Computed values

Q: What does r²SCAN+D3(BJ) give for a sheet of InTe (P63/mmc) (2 layers)?
A: The E_vac − E_CBM is 3.96 eV.

Q: What does DFT (r2SCAN) give for the (010) face of Ge₅Si (#44) (H-capped slab of thickness 18.2 Å)?
A: The E_vac − E_CBM is 3.54 eV.

Q: What does r²SCAN+rVV10 give for the (10-10) surface of MgZnSe2 (R-3m) (7.7 Å film)?
A: The E_vac − E_CBM is 4.52 eV.

Q: What does r²SCAN0 give for the (100) surface of ZrTiO4 (Pmma) (9.7 Å film)?
A: The E_vac − E_CBM is 3.20 eV.